PbBi2O6 in P-31m by r2SCAN => density ρ 8.277 g cm⁻³, nearest-neighbor distance averaged over all atoms 2.173 Å, a 5.623 Å, lattice parameter c 5.283 Å, avg. distance from Bi to its 6 NNs 2.125 Å
monoclinic HfMg₂O₄ in C2/m by HSE06 => density ρ 5.458 g cm⁻³, nearest-neighbor distance averaged over all atoms 1.975 Å, a 10.98 Å, cell length b 3.289 Å, lattice parameter c 5.117 Å, cell angle beta (conventional cell) 106.5 deg